Simulation summary

formula  symmetry  system  functional  remark  result
tetragonal SrCoSi (strontium cobalt silicide)  P4/nmm  (100)-oriented surface, 3.9 Å thick  mBEEF  doubtful: it includes the strain energy of another functional's geometry  surface energy per unit area 1.11 J m⁻²
orthorhombic Zn₂HfO₄ (zinc hafnium oxide)  Pbam  (010)-oriented surface, 9.6 Å thick  r2SCAN  -  ionization potential (IP) 6.13 eV
monoclinic Nb₂RuSi₂ (niobium ruthenium silicide)  C2/m  V_Nb⁰, relative to the pure elements, supercell of 30 atoms  HSE06  doubtful: it includes the strain energy of another functional's geometry  ΔEf 3.62 eV
M-YTaO₄(110) slab  -  9.5 Å thick  HSEsol  -  ionization potential (IP) 6.29 eV